First-principles data

Q: What does DFT-r2SCAN give for triclinic ordered Cs0.4Na0.2Li0.4Br (space group P-1)?
A: The V/N is 33.9 Å³/atom.

Q: What does DFT-PBEsol give for orthorhombic Al4B3Sb7 (space group Imm2)?
A: The V/N is 24.0 Å³/atom.

Q: What does DFT-PBEsol give for monoclinic ZnAl2SnN4 (space group Pm) (Pm order with 62% unlike pairs)?
A: The V/N is 11.9 Å³/atom.

Q: What does DFT-PBEsol give for SrS3 (space group P-421m)?
A: The V/N is 21.4 Å³/atom.

Q: What does DFT-PBEsol give for tetragonal Mn5Pt4Au (space group P4/mmm) (spins alternating (100) planes)?
A: The V/N is 14.3 Å³/atom.

Task: estimate the r²SCANh result for tetragonal ScZrRuIn (space group P4mm).
Answer: V/N 19.4 Å³/atom

Q: What does DFT-PBEsol give for orthorhombic Na2SiSe3 (space group Cmc21) (-1% biaxial strain in the (001) plane)?
A: The V/N is 27.1 Å³/atom.

Q: What does PET-OMat-S (machine-learned potential) give for Ba4Ni (space group Fdd2)?
A: The V/N is 51.4 Å³/atom.

Task: estimate the OFR2 result for tetragonal Sr2PtCoSi2 (space group P-4m2) (-1.6% biaxial strain in the (001) plane).
Answer: V/N 22.9 Å³/atom

Q: What does DFT-PBEsol give for rhombohedral InGa6N7 (space group R3m)?
A: The V/N is 11.9 Å³/atom.

Q: What does DFT-r2SCAN give for orthorhombic TaMnIrNi (space group Pmmm) (remark: doubtful)?
A: The V/N is 13.7 Å³/atom.

Q: What does AM05 give for orthorhombic Ag2AsOF5 (space group Imm2)?
A: The V/N is 17.8 Å³/atom.

Task: estimate the DFT-PBEsol result for tetragonal Ca4Ti3O10 (space group I4/mmm) (at 5 GPa).
Answer: V/N 11.4 Å³/atom

Q: What does DFT-r2SCAN give for tetragonal CuHg2AlSe4 (space group I-42m)?
A: The V/N is 25.4 Å³/atom.

Q: What does DFT-HSE06 give for Sr2Zr3O8 (space group C2/m) (at 12 GPa)?
A: The V/N is 14.0 Å³/atom.

Task: estimate the DFT-r2SCAN result for monoclinic KZnSbBr2Cl4 (space group C2).
Answer: V/N 30.7 Å³/atom